First-principles data

* Cl2 adsorbed on chlorinated rutile TiO2(110), with 2.6 terminal Cl and 2.6 bridging Cl per nm², coverage 0.87 per nm², intact: r²SCAN+rVV10 q_ads (Bader, net) -0.07 e, VL shift upon adsorption -0.12 eV
* single Ga atom inserted into an organosilicate glass network (SiCOH) with a 2:3 ratio of methyl groups to Si atoms, total charge +1, E_F halfway between the band edges, sample mean over cells with the metal at each cell's lowest-energy site: DFT (r2SCAN) (remark: not checked against measurements; the glass is a bond-switching model) formation energy in the Ga-rich limit (bulk Ga reference) 1.40 eV, solution energy relative to an isolated Ga atom -1.44 eV
* oxidation of the Si–H bond in SiF3-H by HO2⁻ in water, 3 extra explicit H2O, [etchant] = 1 M, multistep oxidation pathway: B3LYP-D4/C-PCM (remark: this method missed its lab check) free-energy increase ΔG at 25 °C between the two states identified by ωB97M-V as setting the barrier 65.0 kJ/mol
* bare NiO(100), reaction Ni* + BCl3(g) → [1 B in Ni's place, with 1 Cl adsorbed]* + NiCl2(g) at a top Ni atom (originally bonded to 5 O), 1.38 nm² cell: r²SCAN+rVV10 (remark: not checked against measurements) calculated reaction energy of the conversion reaction 0.40 eV
* selenium–strontium neutral-atom pair in isolation, lowest-energy electronic solution found, head-on encounter, energy as E_CM: scalar-relativistic LDA (remark: not checked against measurements) internuclear separation at closest approach for E = 1000 eV 0.619 Å, internuclear separation at closest approach for E = 3000 eV 0.437 Å
* Mo(HI)(NH)I3 adsorbed on the Mo/N-terminated (001) surface of β-Mo2N: RPBE//rev-vdW-DF2 (remark: the same calculation in rev-vdW-DF2 missed its lab check; the program warned about an electronic state; some starts fell apart, so it may be short-lived) formation energy ΔE_f with respect to solid molybdenum and gaseous HI, NH3 and H2 -3.80 eV
* scandium trialuminide (Al3Sc) in Pm-3m, free-standing (111) nanofilm (thickness 1.18 nm), slab of 5 atomic layers, ordered N adlayer (3.5 atoms/nm²) on the top surface: RPBE on rescaled r²SCAN geometries (remark: this method missed its lab check on elements' work functions) WF (avg. of top and bottom faces) 4.39 eV
* bare NiSi (010) substrate (Pnma axes, b < a, c), Mg atom (in C5H5Mg; bonded to 5 C, and to 2 Ni of the surface) of reacted MgCp2 (split into C5H5Mg (on Ni) and C5H5 (on Ni and Si)), 0.89 nm⁻² coverage: RPBE ΔSCF on r²SCAN+rVV10 geometries (remark: not checked against measurements; the thin slab distorts; the surface is metastable, as it has a lower form; other products may be lower) core-level Mg 2p3/2 binding-energy shift (relative to Mg bonded to 10 C in gaseous MgCp2, after adding the adsorbate-free surface's work function) -1.90 eV
* Y_Hf in free-standing monolayer 1T-HfS2: hybrid DFT (HSE06) (remark: depends on the cell's size; a lower bound, as the guest's own compounds aren't counted; not checked against measurements) formation energy of the neutral defect (Hf-rich, Y from hcp Y) 0.91 eV, formation energy of the neutral defect (S-rich, Y from hcp Y) -4.41 eV
* bond scission of adsorbed HCOOH that gives CHOH* and O* on ruthenium (0001): optB88-vdW//rev-vdW-DF2 (remark: the same calculation in rev-vdW-DF2 missed its lab check) activation energy (E_a) relative to the adsorbed reactant state 0.63 eV, E_TS relative to the gas-phase reactant -0.23 eV
* NH2/NH3-terminated AlN(0001), with NH2 on 3/4 and NH3 on 1/4 of the topmost Al atoms, MoCl5 adsorbed, lateral cell area: 1.00 nm²: HSE06-D3(BJ)//r²SCAN+rVV10 (remark: not checked against measurements; includes a surface proton's move; the polar slab has an unscreened field) non-dissociative adsorption energy (negative if bound) -1.76 eV
* fcc Cu(111) / Y-terminated CrB-type YSi(010) junction, stacking listed from the bottom, 6:2 coincidence supercell, up to 1.1% strain, close-packed rows aligned: RPBE (remark: the same calculation in r2SCAN missed its lab check; an idealized interface) work of adhesion of YSi on Cu 1.56 J m⁻²
* scandium-doped wurtzite AlN (37.5% of cation sites), stress-free, one Al30Sc18N48 SQS, homogeneous ferroelectric reversal along the path through the layered-hexagonal nonpolar reference: r²SCAN+rVV10 cell volume per cation at the saddle point 22.32 Å^3, c/a ratio at the transition state 1.293, calculated band gap (at the transition state) 2.04 eV
* TiHI3 adsorbed on Al-terminated Al3Ti(110): rev-vdW-DF2 total net Bader charge summed over the adsorbate atoms -1.37 e, adsorbate-induced work function change, one adsorbate per 1.4 nm² 0.23 eV, maximum harmonic vibrational wavenumber of the adsorbate 1335 cm⁻¹
* bulk crystalline NiCl2 in R-3m, etch reaction NiCl2(s) + PMe3(g) → NiCl2(PMe3)(g): rev-vdW-DF2//r²SCAN+rVV10 (remark: only r2SCAN+rVV10 has a lab check's verdict; a structure isn't fully relaxed; another spin state is close in energy) ΔE_overall per atom removed 0.09 eV
* bond scission of adsorbed (CH3)2NNH2 that gives CH3N(CH2)NH2* and H* on rhodium (111): rev-vdW-DF2 (remark: not checked against measurements) surface reaction energy ΔE, each adsorbate in its own cell -0.27 eV
* Li-B co-doped wurtzite ZnO with 8.33% Li and 8.33% B on the cation sites, 0 GPa, Zn40Li4B4O48 quasirandom supercell, single configuration, one polar domain: DFT (PBEsol) (remark: not checked against measurements) piezoelectric coefficient e33 1.34 C/m2, piezoelectric coefficient e31 -0.39 C/m2, piezoelectric coefficient e15 -0.41 C/m2, effective piezoelectric stress coefficient e31,f of a clamped film -0.99 C/m2
* SiO2-covered Si(110) capped with HfO2, Si dangling bond (backed by three Si, a centre of the Pb family) near the interface, 0.8 Å below the upper SiO2/Si(110) interface (interface 1), in the Si: TASK (remark: one site in one model; the same calculation in HSE06 failed its lab check) effective electron correlation energy, U_eff, of the defect in charge state 0 0.80 eV
* gas-phase dissociative electron attachment e⁻ + SnMe(NH2) → SnMe⁻ + NH2: PBE0-D3(BJ)//ωB97X-D3(BJ) (remark: not checked against measurements) reaction threshold energy from thermochemistry at 0 K 2.21 eV
* ytterbium-doped wurtzite GaN (4.17% of cation sites), no applied stress, one SQS realization with cell contents Ga46Yb2N48: DFT (PBEsol) (remark: not checked against measurements) unit-cell parameter a 3.204 Å, lattice parameter c 5.205 Å
* the reaction cyclo[CH(O)CHCHCHCHCH]* + O* → cyclo[CCH(O)CHCHCHCH]* + OH* on Mo(111): rev-vdW-DF2 C–H distance in the transition state, breaking bond 1.53 Å, transition-state H–O distance for the bond being formed 1.16 Å, imaginary frequency of the transition state (magnitude, rigid slab) 996 cm⁻¹, Q_ads^TS (Bader, net) -2.22 e, ZPE(TS) − ZPE(reactant state) -0.08 eV
* gallium(III) phosphide (GaP), Cl atom occupying a P lattice site, chemical potentials referenced to the elemental phases: r²SCAN with HSE06 band edges (remark: not checked against measurements) defect formation energy E^f for a mid-gap Fermi level 1.33 eV, lowest-formation-energy charge state at midgap 2 e
* amorphous Si2N2O surface terminated with 1.7 NH2, 3.4 OH and 3.4 NH groups per nm², reaction O-H* + Si3H8 → O-SiH2(SiH3)* + SiH4, lateral cell area: 1.18 nm²: HSE06-D3(BJ)//r²SCAN+rVV10 (remark: not checked against measurements; its edge-sharing tetrahedra may be unusually reactive; one patch of a glass that a learned potential made; the slab has a lower form) energy of the adsorbed products relative to the separated reactants -1.26 eV, reaction energy from the separated reactants to the separated products -1.18 eV, by-product desorption energy 0.08 eV
* gas-phase dissociative ionization e⁻ + InF3(NHMe2) → InF2(NHMe2)⁺ + F + 2 e⁻: ωB97M-V//ωB97X-D3(BJ) (remark: not checked against measurements) reaction threshold energy from thermochemistry at 0 K 12.05 eV